{"compound": "hexagonal cadmium sulphide", "system": "Na interstitial", "method": "HSE06 hybrid DFT", "remark": "a lower state may be missing; this method missed its lab check", "most positive thermodynamically stable charge state [e]": 1, "q_min (lowest stable charge state) [e]": 0.00}
{"compound": "V_O + 2 H near the a-HfO2/a-InGaZnO4 interface", "system": "2.4 Å into the a-InGaZnO4 from interface 1", "method": "TASK", "remark": "one site in one model; the glass itself may hold the carrier; the passivant doesn't stay bonded at the defect; includes a wider rearrangement of the stack; the same calculation in HSE06 missed its lab check", "+4/+2 trap level above the valence band edge of amorphous InGaZnO4 [eV]": 2.14}